Calculated properties

r2SCAN run on La3ScPt4 (P4/mmm), on the lattice of Ca3ScPt4 (remark: doubtful) finished: DOS near EF (about ±0.2 eV) = 0.653 states/eV per atom
r²SCAN+SOC run on Rh2Al2Sn (P-3m1) finished: computed Eg = 0.00 eV